DFT results

Task: estimate the r2SCAN on HSE06 geometries result for an oxygen-site vacancy complexed with titanium on the hafnium site (V_O–Ti_Hf) in hafnia (No. 29) (charge -1, spin 1/2, on the O site with 4 Hf at a mean 2.18 Å, about C1 symmetry, nucleus: O with 2 Hf at 2.00 to 2.07 Å and 1 Ti at 2.13 Å, 2.13 Å from the atom with the most spin) (remark: the electron may be partly the host's own; in a test radical the isotropic part was over 25% off the all-electron value).
Answer: ¹⁷O A_iso -4.40 MHz and A_dip(¹⁷O) (A∥ = A_iso + 2A_dip) -2.61 MHz

Q: What does r²SCAN give for tin at the coincidence-lattice interface of rhodium (111) with the (0001) face of β-phase Si3N4 (most stable site, one solute atom per 1.56 nm², matched at 25:3 surface cells, rotated by 30°, Si3N4 strained by 2% and 2%) (remark: an idealized interface, with no sites tried inside the Si3N4)?
A: The d_min(Sn-Rh) at the Sn solute is 2.56 angstrom, the d_min(Sn-N) at the Sn solute is 3.19 angstrom, the Bader charge of solute Sn is 0.90 e and the Voronoi polyhedral volume of the Sn solute atom is 15.8 Å3.